Computed values

At the r²SCAN+rVV10 level, hexagonal Al4SiC4 shows a net spin moment of 0.00 μ_B/atom.

At the r2SCAN level, CaAgSi2 [#63] shows a net spin moment of 0.00 μ_B/atom.